Computed values

With HSE, we obtain for NaBiZr2O6 (space group Imm2, No. 44) an E_form of -2.64 eV atom⁻¹.

With SCAN, we obtain for ZrAl2Si (space group Cmcm, No. 63) an E_form of -0.45 eV atom⁻¹.

Calculations on WNb2C3 (space group Cm, No. 8) with BEEF-vdW (remark: doubtful: it includes the strain energy of another functional's geometry) yield an E_form of -0.17 eV atom⁻¹.

Calculations on Mg2SeTe (space group P4/mmm, No. 123) with rMS-RPBEl yield an E_form of -0.99 eV atom⁻¹.